DFT results

Q: What does r2SCAN meta-GGA give for a (100)-oriented Ta7Nb8PtC16 surface in P-1?
A: The surface energy σ is 1.8 J m-2.

Task: estimate the r2SCAN meta-GGA result for a (111)-oriented LaPtSi2 surface in Cmcm.
Answer: WF 4.0 eV

Q: What does r2SCAN meta-GGA give for LiCu2P2 in I4/mmm?
A: The net magnetic moment μ is 0.0 Bohr magnetons per atom.

Q: What does r2SCAN meta-GGA give for Nb2MnFe3 in P6_3/mmc?
A: The computed energy gap is 0.0 eV.

Task: estimate the r2SCAN meta-GGA result for wolframite InTaO4 in P2/c.
Answer: crystal elongation from the Wulff construction 1.35, Wulff shape flatness 1.16, proportion of the equilibrium particle surface occupied by the dominant facet type 34 %, weighted surface energy of the Wulff shape 1.203 J m-2, E_f of a 5 nm nanoparticle -2.513 eV/atom and equilibrium morphology sphericity 0.91

Q: What does r²SCAN+rVV10, against HSE06's band edges give for interstitial Zn in TeSe in P1?
A: The depth of the donor charge transition level from the CBM is 0.49 eV and the deepest defect level measured from the nearest band edge is 0.49 eV.

Task: estimate the r2SCAN meta-GGA result for LaYSe3 in Pnma.
Answer: formation enthalpy -2.3 eV/atom

Q: What does r²SCAN+rVV10 give for Li2ZnSiS4 in Pc?
A: The K0 is 49 GPa.

Q: What does HSE06 hybrid DFT give for CuGa5O8 in F-43m?
A: The computed energy gap is 0.4 eV.

Q: What does r2SCAN meta-GGA give for NaYTe4 in P4/nbm?
A: The K0 is 31 GPa.

Task: estimate the r²SCAN+rVV10 result for LiPuGa4 in P-6m2.
Answer: formation enthalpy -0.5 eV/atom

Task: estimate the r²SCAN+rVV10 result for Ni2Te4I in C2/m.
Answer: interlayer slip barrier per unit area 1.14 meV Å⁻²

Task: estimate the HSE06 hybrid DFT result for Rb2SrBr4 in Pbam.
Answer: computed smallest direct gap 5.46 eV and computed band gap including spin-orbit coupling 5.33 eV

Task: estimate the HSE06 hybrid DFT result for RbMgBO3 in P2_13.
Answer: computed smallest direct gap 6.34 eV

Q: What does r2SCAN meta-GGA give for CrTa3S6 in P6_322?
A: The V/N is 18 A^3/atom.

Q: What does r²SCAN+U give for CaLaMnNbO6 in Pc?
A: The net magnetic moment μ is 0.0 Bohr magnetons per atom.

Q: What does r2SCAN meta-GGA give for Sc4Ge2C in I4/mmm?
A: The net magnetic moment μ is 0.0 Bohr magnetons per atom.

Task: estimate the r2SCAN meta-GGA result for GdCu4Hg in F-43m.
Answer: K0 117 GPa

Q: What does r2SCAN meta-GGA give for the (110) surface of Mn2Si in I4/mmm?
A: The surface energy σ is 1.6 J m-2.

Q: What does G0W0@r²SCAN give for NdLuO3 in Pnma (remark: 4f levels left out)?
A: The bandgap calculated with G0W0 is 6.90 eV.

Q: What does r2SCAN meta-GGA give for Sr2CoO4 in I4/mmm (remark: the magnetic order is undecided)?
A: The net magnetic moment μ is 0.3 Bohr magnetons per atom.

Q: What does r²SCAN+rVV10 give for chalcopyrite CdSiP2?
A: The density is 3.99 g/cc, the ΔE vs. competing phases is -121 meV/atom and the crystal binding energy relative to isolated atoms is 3.59 eV/atom.
When it is measured, the density is 4 g/cm³ (chalcopyrite).

Q: What does RPBE give for a (010)-oriented LaRhH surface in Cmcm?
A: The adsorption energy of atomic nitrogen at the GGA-RPBE level is -0.23 eV.

Task: estimate the r2SCAN meta-GGA result for Y3PtAg2 in P-3m1.
Answer: G 33 GPa and Young's modulus 88 GPa

Task: estimate the r2SCAN meta-GGA result for Cr4Al in I4/m.
Answer: V/N 13 A^3/atom

Task: estimate the HSE06 hybrid DFT result for AgGa16Sn7O32 in Cm.
Answer: computed energy gap 1.4 eV

Q: What does r2SCAN meta-GGA give for Tc2FeSi in Fm-3m?
A: The G is 126 GPa and the Young's modulus is 327 GPa.

Task: estimate the r2SCAN meta-GGA result for Hf4PdAg in P4/mmm.
Answer: G 51 GPa and Young's modulus 134 GPa

Q: What does HSE06 hybrid DFT give for KU2O6 in Fm-3m?
A: The computed energy gap is 3.0 eV.

Task: estimate the r²SCAN+rVV10 result for the (201) surface of Sr2Pd2Sb in C2/c.
Answer: WF 3.0 eV

Q: What does r²SCAN+rVV10 give for 1T-NbTe2 in P-3m1?
A: The density is 7.09 g/cc, the ΔE vs. competing phases is 33 meV/atom, the crystal binding energy relative to isolated atoms is 4.44 eV/atom and the density of states at the Fermi level is 0.57 per eV per atom.
As measured, NbTe2 (hexagonal) has a density of 7.6 g/cm³ (298 K).

Q: What does r2SCAN meta-GGA give for Zr4BN3 in Cmmm?
A: The formation enthalpy is -1.6 eV/atom.